formula, system, method, remark, "reaction energy for filling the oxygen vacancy with ½Cl2 (charge state 0 → +1, Fermi level at the CBM, negative if favorable) [eV]", "reaction energy for filling the oxygen vacancy with ½Cl2 (charge state +2 → +1, Fermi level at the CBM, negative if favorable) [eV]"
single Cl-for-O substitution in an amorphous oxide with cation composition In:Ga:Zn = 3:2:1, "O site, original bond lengths 1.97 Å (Ga) and 2.12, 2.19, 2.22 Å (In)", HISS, a learned potential made the glass; not checked against measurements; one site in one model, -1.82, -2.21